Computed values

r2SCAN predicts that the (100) Ba12Si3O5 surface in Ia-3d, no. 230 has an adsorption energy of intact H2 (r²SCAN) of -0.18 eV. r2SCAN gives the (100) ScZr3N surface in Pm-3m, no. 221 an adsorption energy of intact H2 (r²SCAN) of -0.55 eV. r2SCAN predicts that the (010) Ga5P3Te3 surface in Pmm2, no. 25 has an adsorption energy of intact H2 (r²SCAN) of -0.06 eV. r2SCAN gives the (110) surface of chalcopyrite LiInSe2 in I-42d an adsorption energy of intact H2 (r²SCAN) of -0.09 eV.